We ran mBJ on MgCd4ZnSe6 in Pm and found that its calculated largest gap near EF is 2.318 eV and its calculated gap between the highest occupied and lowest unoccupied levels is 2.318 eV.